rhombohedral K₂B₂ZrO₆ (space group R3̄m), substitutional Cs on the K site (CsK), 1/8 substitution / HSE06 / calculated largest eigenvalue gap in the neighborhood of the Fermi level: 5.322 eV / calculated highest occupied to lowest unoccupied eigenvalue gap: 5.322 eV
rock-salt TiN (space group Fm-3m), Pt substituting for Ti, 1 in 27 / r²SCAN+SOC (remark: doubtful: it includes the strain energy of another functional's geometry) / substitutional energy: 8.04 eV
tetragonal La₂PtZn₃Ga₄ (space group P4̄m2), neutral Ga vacancy defect (VGa) (site 2 of 3), simulation box of 40 atoms / r²SCAN / average displacement of first-nearest-neighbor atoms away from the defect site: -0.063 Å / largest host-atom relaxation distance: 0.073 Å
MgCd3Zn2O6 (space group Pm), Cu substituting for Zn (site 1 of 2), 1 in 4 / r²SCAN / substitutional energy: 2.47 eV
Sc2SbBi (space group Pbcm), (010) surface, 10.8 Å film / optB88-vdW / vacuum work function: 4.57 eV
monoclinic ZrTi₅C₆ (space group C2/m), (0 1 0) slab, thickness t = 13.9 Å / PET-MAD-S 1.6 (machine-learned potential) / specific surface energy: 3.97 J/m^2
cubic LiBa₂RuO₆ (space group Fm3̄m), (1 1 0) slab, thickness t = 11.3 Å / r²SCAN / specific surface energy: 0.70 J/m^2
tetragonal CaTaGe (space group P4/nmm), (1 0 1) slab, thickness t = 7.2 Å / PBEsol / DOS within ~0.2 eV of E_F: 0.780 states/eV per atom